Calculated properties

Q: What does r2SCAN give for La$_2$RuGa$_6$ (No. 225)?
A: The elastic constant (C11) is 197 GPa, the elastic constant (C12) is 41.4 GPa and the elastic constant (C44) is 21.6 GPa.

Task: estimate the r2SCAN result for ZrTi$_2$Pt$_9$ (No. 123).
Answer: elastic constant (C11) 371 GPa, elastic constant (C12) 193 GPa, elastic constant (C13) 193 GPa, elastic constant (C33) 371 GPa, elastic constant (C44) 139 GPa and elastic constant (C66) 140 GPa

Task: estimate the r2SCAN result for Y$_4$Sc$_2$C$_3$S$_3$ (No. 15).
Answer: elastic constant (C46) -0.1 GPa

Q: What does r2SCAN give for CaMnCoC$_2$ (No. 119)?
A: The elastic constant (C11) is 284 GPa, the elastic constant (C12) is 42.1 GPa, the elastic constant (C13) is 70.3 GPa, the elastic constant (C33) is 164 GPa, the elastic constant (C44) is 28.5 GPa and the elastic constant (C66) is 147 GPa.

Q: What does r2SCAN give for SrVF$_7$ (No. 11)?
A: The elastic constant (C44) is 31.1 GPa, the elastic constant (C55) is 37.1 GPa, the elastic constant (C66) is 23.1 GPa, the elastic constant (C15) is -0.1 GPa, the elastic constant (C25) is -3.8 GPa and the elastic constant (C35) is 18.1 GPa.

Task: estimate the r2SCAN+U result for Sr$_2$NiTiO$_6$ (No. 225).
Answer: elastic constant (C11) 332 GPa, elastic constant (C12) 111 GPa and elastic constant (C44) 124 GPa

Q: What does r2SCAN+U give for SrV(AsO4)2 (C2/m)?
A: The elastic constant (C46) is -15.6 GPa.

Task: estimate the r2SCAN+U+rVV10 result for CdMnBr$_4$ (No. 166).
Answer: elastic constant (C11) 56.2 GPa, elastic constant (C12) 19.4 GPa, elastic constant (C13) 9.8 GPa, elastic constant (C33) 24.7 GPa, elastic constant (C44) 6.0 GPa and elastic constant (C14) -1.8 GPa

Task: estimate the r2SCAN+rVV10 result for 3R-NbSe$_2$.
Answer: elastic constant (C11) 149 GPa, elastic constant (C12) 52.7 GPa, elastic constant (C13) 9.9 GPa, elastic constant (C33) 45.1 GPa, elastic constant (C44) 11.4 GPa and elastic constant (C14) 2.6 GPa

Task: estimate the r2SCAN result for Gd$_2$Si$_2$O$_7$ (No. 2).
Answer: elastic constant (C11) 232 GPa, elastic constant (C12) 84.2 GPa, elastic constant (C13) 110 GPa, elastic constant (C22) 261 GPa, elastic constant (C23) 71.4 GPa and elastic constant (C33) 217 GPa

Q: What does r2SCAN give for FeNi$_4$Pt$_3$ (No. 71)?
A: The elastic constant (C11) is 301 GPa, the elastic constant (C12) is 181 GPa, the elastic constant (C13) is 183 GPa, the elastic constant (C22) is 330 GPa, the elastic constant (C23) is 184 GPa and the elastic constant (C33) is 318 GPa.

Q: What does r2SCAN give for Pt2MnSi (Cmcm)?
A: The elastic constant (C11) is 201 GPa, the elastic constant (C12) is 156 GPa, the elastic constant (C13) is 153 GPa, the elastic constant (C22) is 250 GPa, the elastic constant (C23) is 131 GPa and the elastic constant (C33) is 377 GPa.

Q: What does r2SCAN+rVV10 give for Nb$_2$Te$_3$ (No. 12)?
A: The elastic constant (C46) is -25.8 GPa.

Task: estimate the r2SCAN result for Sr$_6$Ta$_2$O$_{11}$ (No. 1).
Answer: elastic constant (C45) 1.9 GPa, elastic constant (C46) 0.2 GPa and elastic constant (C56) -0.7 GPa

Q: What does r2SCAN+rVV10 give for LaAg$_2$Bi$_2$ (No. 63)?
A: The elastic constant (C11) is 112 GPa, the elastic constant (C12) is 49.4 GPa, the elastic constant (C13) is 42.0 GPa, the elastic constant (C22) is 80.9 GPa, the elastic constant (C23) is 50.6 GPa and the elastic constant (C33) is 115 GPa.

Task: estimate the r2SCAN+U result for Fe3O2(BO3) (P2/m).
Answer: elastic constant (C44) 29.1 GPa, elastic constant (C55) 90.0 GPa, elastic constant (C66) 55.7 GPa, elastic constant (C15) -8.8 GPa, elastic constant (C25) 4.1 GPa and elastic constant (C35) -12.6 GPa

Q: What does r2SCAN+rVV10 give for SrLaCuTe$_3$ (No. 63) (remark: elastically unstable)?
A: The elastic constant (C11) is 83.5 GPa, the elastic constant (C12) is 29.1 GPa, the elastic constant (C13) is 16.6 GPa, the elastic constant (C22) is 54.5 GPa, the elastic constant (C23) is 27.6 GPa and the elastic constant (C33) is 70.7 GPa.

Q: What does r2SCAN give for HfIr6Al5 (Immm)?
A: The elastic constant (C11) is 390 GPa, the elastic constant (C12) is 195 GPa, the elastic constant (C13) is 158 GPa, the elastic constant (C22) is 314 GPa, the elastic constant (C23) is 192 GPa and the elastic constant (C33) is 391 GPa.

Task: estimate the r2SCAN+U result for perovskite GdTiO$_3$.
Answer: elastic constant (C44) 78.0 GPa, elastic constant (C55) 78.8 GPa and elastic constant (C66) 89.8 GPa

Task: estimate the r2SCAN+rVV10 result for Co$_2$Te (No. 63).
Answer: elastic constant (C44) 24.5 GPa, elastic constant (C55) 50.3 GPa and elastic constant (C66) 22.3 GPa

Q: What does r2SCAN give for Ir2TiSi (Cmcm)?
A: The elastic constant (C44) is 103 GPa, the elastic constant (C55) is 102 GPa and the elastic constant (C66) is 91.8 GPa.

Q: What does r2SCAN+U give for Mn$_3$Cr$_3$V$_2$O$_{16}$ (No. 1)?
A: The elastic constant (C11) is 257 GPa, the elastic constant (C12) is 73.5 GPa, the elastic constant (C13) is 70.5 GPa, the elastic constant (C22) is 266 GPa, the elastic constant (C23) is 73.4 GPa and the elastic constant (C33) is 193 GPa.

Task: estimate the r2SCAN result for HfNi$_2$Al$_5$ (No. 139).
Answer: elastic constant (C11) 257 GPa, elastic constant (C12) 61.2 GPa, elastic constant (C13) 85.7 GPa, elastic constant (C33) 235 GPa, elastic constant (C44) 107 GPa and elastic constant (C66) 91.5 GPa

Q: What does r2SCAN give for Y$_4$CuSe$_2$S (No. 10)?
A: The elastic constant (C11) is 128 GPa, the elastic constant (C12) is 43.8 GPa, the elastic constant (C13) is 53.6 GPa, the elastic constant (C22) is 136 GPa, the elastic constant (C23) is 58.0 GPa and the elastic constant (C33) is 117 GPa.

Task: estimate the r2SCAN result for La$_2$Ru$_2$In (No. 15).
Answer: elastic constant (C11) 123 GPa, elastic constant (C12) 38.8 GPa, elastic constant (C13) 77.8 GPa, elastic constant (C22) 80.6 GPa, elastic constant (C23) 65.8 GPa and elastic constant (C33) 157 GPa

Q: What does r2SCAN give for HfNiPdIn (No. 216)?
A: The elastic constant (C11) is 193 GPa, the elastic constant (C12) is 143 GPa and the elastic constant (C44) is 71.2 GPa.

Q: What does r2SCAN give for Ta3Ni4 (I4/mmm)?
A: The elastic constant (C11) is 306 GPa, the elastic constant (C12) is 211 GPa, the elastic constant (C13) is 168 GPa, the elastic constant (C33) is 372 GPa, the elastic constant (C44) is 99.9 GPa and the elastic constant (C66) is 133 GPa.

Task: estimate the r2SCAN result for CrPd$_9$Au$_2$ (No. 123).
Answer: elastic constant (C11) 212 GPa, elastic constant (C12) 156 GPa, elastic constant (C13) 155 GPa, elastic constant (C33) 210 GPa, elastic constant (C44) 67.1 GPa and elastic constant (C66) 78.2 GPa

Task: estimate the r2SCAN result for Sc4GaPSe2 (P2/m).
Answer: elastic constant (C44) 68.3 GPa, elastic constant (C55) 63.9 GPa, elastic constant (C66) 49.3 GPa, elastic constant (C15) -14.3 GPa, elastic constant (C25) 21.0 GPa and elastic constant (C35) 1.5 GPa

Q: What does r2SCAN+rVV10 give for Nd$_5$Sb$_3$ (No. 193)?
A: The elastic constant (C11) is 122 GPa, the elastic constant (C12) is 53.2 GPa, the elastic constant (C13) is 34.7 GPa, the elastic constant (C33) is 109 GPa and the elastic constant (C44) is 35.5 GPa.

Task: estimate the r2SCAN result for Ni2CuGa2 (P4/mbm).
Answer: elastic constant (C11) 194 GPa, elastic constant (C12) 152 GPa, elastic constant (C13) 132 GPa, elastic constant (C33) 214 GPa, elastic constant (C44) 80.0 GPa and elastic constant (C66) 47.1 GPa

Q: What does r2SCAN give for Sr2ZnSi (P21/m)?
A: The elastic constant (C46) is -1.5 GPa.